Computed values

We ran DFT-HSE06 on monoclinic O3 Sr1 Tc1 (C2/m) and found that its V/N is 15.0 Å³ per atom. When a (110) slab of tetragonal Mo1 Ti5 Zn4 (P4/mmm) (8.9-Å-thick slab) is calculated with HISS, the DOS near EF (about ±0.2 eV) is 0.573 states/eV per atom. When β-LiFePO₄ is calculated with DFT-HSE06 (remark: doubtful), the calculated largest spacing between adjacent energy levels near the Fermi level is 3.279 eV. When the (110) surface of CrPd4Au4 (I4/mmm) (11.9 Å film) is calculated with DFT-r2SCAN (remark: not the ground state), the average nearest-neighbour interatomic distance is 2.762 Å, the separation of the film's two opposite outermost atomic planes is 9.979 Å and the shortest interatomic distance d_min is 2.711 Å. We ran r²SCAN+SOC on the (100) surface of Pd4Au4Ag (I4/mmm) (16.9 Å film) and found that its electron work function is 5.04 eV. When Co at the Pd position in rhombohedral Au1 B1 Ba2 Pd6 (R-3m) (1 in every 24 substituted) is calculated with DFT-r2SCAN, the length of lattice vector a is 5.878 Å, the unit cell dimension c is 19.99 Å, the mean distance between the dopant and the closest atom is 2.083 Å and the volumetric strain based on volume per atom is -0.338 %. We ran DFT-PBEsol on Al at the Cr position in monoclinic Cr1 N2 W1 (Cm) (1 in every 8 substituted) and found that its energy of substitution is -0.78 eV. When F at the O position (4-fold site) in tetragonal O8 Si1 Zr3 (I-42m) (1 in every 32 substituted) is calculated with SevenNet-0 (machine-learned potential), the energy of substitution is -0.07 eV. When Mg at the Ag position in rhombohedral Ag3 Cs3 P2 (R-3m) (1 in every 12 substituted) is calculated with DFT-HSE06, the calculated largest spacing between adjacent energy levels near the Fermi level is 1.940 eV and the calculated electronic gap between occupied and empty levels is 0.000 eV. When a (100) slab of tetragonal As2 La1 Pd7 (I4/mmm) (4.1-Å-thick slab) is calculated with MACE-MPA-0 (machine-learned potential), the surface formation energy is 0.98 J/m^2. We ran r²SCAN+rVV10 on Fe at the Cd position in orthorhombic CdP₂ (1 in every 8 substituted) and found that its total spin magnetic moment of the cell is 4 Bohr magnetons and its largest local magnetic moment (spin contribution) is 3.270 Bohr magnetons. We ran WC on Li at the Ga position in rhombohedral Ga1 In1 O4 Zn1 (R3m) (1 in every 7 substituted) (remark: doubtful: it includes the strain energy of another functional's geometry) and found that its energy of substitution is 3.19 eV.